{"formula": "Au_6 cluster on monolayer MoS₂", "case": "not reacted with the substrate", "xc": "DFT (PBEsol)", "remark": "the same calculation in r2SCAN+rVV10 missed its lab check; the flat form isn't level", "energy of the heaped or upright form less the flat-lying form [eV]": -0.26}
{"formula": "the gas-phase dissociation BEtCl → BEt + Cl", "xc": "ωB97M-V//ωB97X-D3(BJ)", "remark": "not checked against measurements", "energy required to break the bond at T = 0 K [eV]": 4.04}
{"formula": "diamond cubic Si", "sg": "Fd3̄m", "case": "Se_Si center, charge +1, spin 1/2, about Td symmetry, nucleus: Si with 4 Si at 2.35 to 2.36 Å, 3.86 Å from the atom with the most spin, mean of 12 alike", "xc": "HSE06 hybrid DFT", "remark": "the isotropic part lacks core polarization", "smallest-magnitude principal value of the ²⁹Si hyperfine tensor [MHz]": -3.18, "²⁹Si principal hyperfine coupling constant (intermediate in magnitude) [MHz]": -3.38, "largest-magnitude principal component of A(²⁹Si) [MHz]": -4.67}
{"formula": "rutile TiO₂", "sg": "P4₂/mnm", "case": "Ag_Ti center, net spin moment: 1 μB for charge -2, 0 μB for charge -3", "xc": "HSE06 hybrid DFT", "remark": "depends on the cell's size", "(3-/2-) charge transition level above the VBM [eV]": 1.81, "(3-/2-) charge transition level below the CBM [eV]": 1.61}
{"formula": "WCl₆ + Si₂H₆ → WHCl₅ + SiH₃SiH₂Cl (gas-phase ligand exchange)", "xc": "ωB97X-D3(BJ)", "molar activation entropy from infinitely separated reactants along the singlet reaction path at 1 bar and 298 K [J/(mol K)]": -150.8, "ZPE(TS) − ΣZPE(isolated reactants) for the singlet path [kJ mol⁻¹]": 7.3}
{"formula": "O vacancy with 2 of its neighboring O swapped for 2 N, near the a-HfO₂/a-InGaZn₄O₇ interface", "case": "at a depth of 0.6 Å in amorphous InGaZn₄O₇ from interface 1", "xc": "r2SCAN meta-GGA", "remark": "one site in one model; one charge is only metastable; the glass itself may hold the carrier; a nearby site is lower; a lower state of another sort isn't counted; the defect moves or rebonds away from this site; includes a wider rearrangement of the stack; an unsure charge correction; the same calculation in HSE06 missed its lab check", "(+3/+2) charge transition level above the VBM of amorphous InGaZn₄O₇ [eV]": -0.24}
{"formula": "B-substituted wurtzite AlN (8.33% of all cation sites) with neighboring c-plane cation layers filled one by one", "case": "no external stress, supercell composition Al₄₄B₄N₄₈, one polar domain", "xc": "DFT (PBEsol)", "remark": "not checked against measurements", "C11 [GPa]": 377, "C12 [GPa]": 134, "C13 [GPa]": 112, "C33 [GPa]": 367, "C44 [GPa]": 114}
{"formula": "MgAl2", "sg": "I41/amd", "xc": "TASK", "remark": "not checked against measurements", "ρ₀λ product along a (constant mean free path approximation) [×10⁻¹⁶ Ω m²]": 7.98, "(ρ₀λ)_c, constant mean free path [×10⁻¹⁶ Ω m²]": 9.62, "product of bulk resistivity and electron mean free path, averaged over current directions, with constant mean free path [×10⁻¹⁶ Ω m²]": 8.46}
{"formula": "amorphous InGaZnO4 (cooled at 3 K/ps)", "case": "O atom (neighbours Ga at 1.82 Å (which has 4 O), Zn at 2.03 Å (4 O), In at 2.10 Å (6 O)), defect-free, quenched sample 5", "xc": "r²SCAN ΔSCF", "remark": "not checked against measurements; a learned potential made the glass", "O 1s XPS binding energy shift vs. the mean over O atoms in the defect-free film [eV]": -0.04}
{"formula": "β-Si₃N₄", "case": "C_N center, N(2c) site on the threefold axis, neutral, 1 unpaired electron, defect concentration 1 × 10²⁰ cm⁻³, directionally averaged", "xc": "HSE06 (partly with r²SCAN force constants) + T-matrix and Boltzmann transport", "remark": "the same calculation in r2SCAN missed its lab check; leaves out scattering by the defect's spin or reorientation; this method makes the pure crystal's conductivity far too high", "lattice thermal conductivity at 300 K with a boundary scattering length of 20 nm [W/m-K]": 23.7, "lattice thermal conductivity at 300 K with a boundary scattering length of 100 nm [W/m-K]": 59.3, "lattice thermal conductivity at 300 K with a boundary scattering length of 1000 nm [W/m-K]": 123}
{"formula": "one NH3 molecule on free-standing graphene with a six-atom hole (one ring) whose 6 rim atoms are replaced by N", "xc": "HSE06-D3(BJ) on r²SCAN+rVV10 geometries", "remark": "r2SCAN+rVV10 missed its lab check on the few such cases measured; one such state, which may not be the lowest", "energy relative to the free gas (dissociated and chemisorbed) [eV]": 0.045}
{"formula": "MoC", "sg": "P6̄m2", "case": "vacancy-mediated aluminum diffusion, C-site substitutional–vacancy pair, vacancy also on the C site", "xc": "r2SCAN meta-GGA", "remark": "this method missed its lab check; an upper bound", "activation energy of diffusion at a fixed vacancy concentration [eV]": 2.07}